Computed values

Ca2Ge(100) [Pnma] on CaMg2As2(0001) [P-3m1] was studied in r2SCAN+rVV10 with HSE06 band edges, where its valence band offset of Ca2Ge with respect to CaMg2As2 equals 1.22 eV and its conduction band offset of Ca2Ge with respect to CaMg2As2 equals 0.0734 eV. Within r2SCAN+rVV10 with HSE06 band edges, CuAlS2(110) [I-42d] on LaAlO3(11-20) [R-3c] is found to have a valence band offset of CuAlS2 with respect to LaAlO3 of 2.50 eV and a conduction band offset of CuAlS2 with respect to LaAlO3 of 0.390 eV. Within r2SCAN+rVV10 with HSE06 band edges, SrS2(100) [I4/mcm] on BaS(100) [Fm-3m], lattice match 2 is found to have a valence band offset of SrS2 with respect to BaS of 0.962 eV and a conduction band offset of SrS2 with respect to BaS of 0.273 eV. Within r2SCAN+rVV10 with HSE06 band edges, CdSe(110) [F-43m] on SiO2(10-10) [P3221], lattice match 3 is found to have a valence band offset of CdSe with respect to SiO2 of 3.23 eV and a conduction band offset of CdSe with respect to SiO2 of -3.25 eV. SrGa4O7(100) [C2/c] on CdAs2(110) [I4122] was studied in r2SCAN+rVV10 with HSE06 band edges, where its valence band offset of SrGa4O7 with respect to CdAs2 equals -2.61 eV and its conduction band offset of SrGa4O7 with respect to CdAs2 equals 0.858 eV. Within r2SCAN+rVV10 with HSE06 band edges, Ca2AsI(10-14) [R-3m] on InSb(110) [F-43m] is found to have a valence band offset of Ca2AsI with respect to InSb of -0.656 eV and a conduction band offset of Ca2AsI with respect to InSb of 1.36 eV. Within r2SCAN+rVV10 with HSE06 band edges, RbTmO2(10-14) [R-3m] on Sr3BiN(110) [Pm-3m] (remark: 4f levels left out) is found to have a valence band offset of RbTmO2 with respect to Sr3BiN of -3.54 eV and a conduction band offset of RbTmO2 with respect to Sr3BiN of 0.849 eV. Fm-3m PbS(100) on Fm-3m CaSe(100) was studied in r2SCAN+rVV10 with HSE06 band edges, where its valence band offset of PbS with respect to CaSe equals 0.932 eV and its conduction band offset of PbS with respect to CaSe equals -1.47 eV. Within r2SCAN+rVV10 with HSE06 band edges, P-3m1 SnS2(0001) on R-3c AlF3(0001) is found to have a valence band offset of SnS2 with respect to AlF3 of 7.14 eV and a conduction band offset of SnS2 with respect to AlF3 of -1.32 eV. Within r2SCAN+rVV10 with HSE06 band edges, P63/mmc InSe(0001) on P-3m1 ZrS2(0001) is found to have a valence band offset of InSe with respect to ZrS2 of 1.03 eV and a conduction band offset of InSe with respect to ZrS2 of 0.483 eV. Within r2SCAN+rVV10 with HSE06 band edges, KAuO2(011) [Pmmm] on MgO(100) [Fm-3m], lattice match 2 is found to have a valence band offset of KAuO2 with respect to MgO of -0.0967 eV and a conduction band offset of KAuO2 with respect to MgO of -3.89 eV. AlAs(110) [F-43m] on Si3N4(10-10) [P31c] was studied in r2SCAN+rVV10 with HSE06 band edges, where its valence band offset of AlAs with respect to Si3N4 equals 2.61 eV and its conduction band offset of AlAs with respect to Si3N4 equals -1.55 eV.